Q: What does RPBE ΔSCF on r²SCAN+rVV10 geometries give for a surface Pt atom (bonded to H and 9 Pt, and to Si of the adsorbate; 0.1 Å above the adsorbate-free surface's top heavy atom; one of 3 alike) beside reacted Si2H6 (split into 2 × SiH (on Pt) and 4 × H (on Pt)) on bare (111)-oriented platinum surface (adsorbed at an areal density of 0.94/nm²) (remark: its lab check passed, but had no case like this; other products may be lower)?
A: The Pt 4f7/2 binding energy (referenced to the Fermi level, calibrated to one measured line) is 71.62 eV and the binding energy offset of the platinum 4f7/2 photoemission peak from the substrate's own peak is 0.56 eV.